Simulation summary

According to DFT-HSE06, a neutral Ni-on-Nb antisite in Nb2NiSi2 (Immm) (35-atom cell) has a density of states within about 0.4 eV of the Fermi level of 0.277 states/eV per atom.

At the DFT-PBEsol level, Bi2RuNaO6 (P21/c, monoclinic) (remark: not the ground state) shows a density of states within about 0.4 eV of the Fermi level of 0.325 states/eV per atom, a spin polarisation near the Fermi level of -12.07 %, a shear modulus (Hill average) of 42.49 GPa, a Young's modulus (Hill average) of 106.2 GPa, a largest spin moment on one atom of 1.416 μB and a Poisson's ratio (Hill average) of 0.250.

According to BEEF-vdW, a neutral Si vacancy in Sc3Si2 (P4/mbm) (30-atom cell) has a density of states within about 0.4 eV of the Fermi level of 0.964 states/eV per atom.

At the vdW-DF3-opt2 level, PdPtBa4Br2 (P2/m, monoclinic) shows a density of states within about 0.4 eV of the Fermi level of 0.533 states/eV per atom.

According to HISS, Ir4La8Ba (P-1, triclinic) has a density of states within about 0.4 eV of the Fermi level of 0.707 states/eV per atom.

At the DFT-PBEsol level, InTi2ZrB (P2/m, monoclinic) shows a density of states within about 0.4 eV of the Fermi level of 0.691 states/eV per atom.

At the WC level, MoTi2P2 (P4/mbm, tetragonal) shows a density of states within about 0.4 eV of the Fermi level of 0.620 states/eV per atom.

At the SG4 level, Al3Zn4La2Si (P-4m2, tetragonal) shows a density of states within about 0.4 eV of the Fermi level of 0.295 states/eV per atom.